DFT results

Within LDA, a neutral vacant Y site in tetragonal YCo<sub>2</sub>Ge<sub>2</sub> [I4/mmm] (25-atom supercell) (remark: doubtful: the average over energy may be far from the value at the Fermi level itself, and can even change the other way) is found to have a density of states within about 0.4 eV of the Fermi level of 0.664 states/eV per atom.
Within GFN1-xTB (tight binding), monoclinic ZrNbMo<sub>4</sub>S<sub>12</sub> [Cm] is found to have a density of states within about 0.4 eV of the Fermi level of 0.493 states/eV per atom, a shear modulus (Hill average) of 21.80 GPa, a Young's modulus (Hill average) of 57.23 GPa, a highest zone-centre vibration of the computed cell of 375.6 cm⁻¹, an energy of mixing from NbMo2S6 and ZrMo2S6 in the Cm structure of -8.207 meV/atom and a Poisson's ratio (Hill average) of 0.313.
Within PBEsol, tetragonal NiCo<sub>2</sub>S<sub>4</sub> [I4<sub>1</sub>/amd] is found to have a density of states within about 0.4 eV of the Fermi level of 0.565 states/eV per atom.
Within r2SCAN, a neutral vacant Ru site in CsCl-type RuAl (32-atom supercell) is found to have a density of states within about 0.4 eV of the Fermi level of 0.642 states/eV per atom.
A neutral N vacancy (site 2 of 2) in δ-MoN [P63mc] (32-atom cell) was studied in PBE, where its density of states within about 0.4 eV of the Fermi level equals 0.448 states/eV per atom.
monoclinic HfZr<sub>2</sub>TiSi<sub>4</sub> [Pm] was studied in PBE, where its density of states within about 0.4 eV of the Fermi level equals 0.347 states/eV per atom, its shear modulus (Hill average) equals 92.90 GPa, its Young's modulus (Hill average) equals 229.4 GPa and its Poisson's ratio (Hill average) equals 0.235.
A substitutional Sb impurity at the Mg site (site 1 of 2) in orthorhombic Mg<sub>2</sub>HgZnO<sub>4</sub> [Pmmm] (12.5% Sb-doped, under +1% (100) epitaxial strain) was studied in optB88-vdW, where its density of states within about 0.4 eV of the Fermi level equals 0.048 states/eV per atom.
A two-dimensional (2D) nanosheet of ReMoW<sub>2</sub>S<sub>8</sub> was studied in r2SCAN, where its density of states within about 0.4 eV of the Fermi level equals 0.264 states/eV per atom.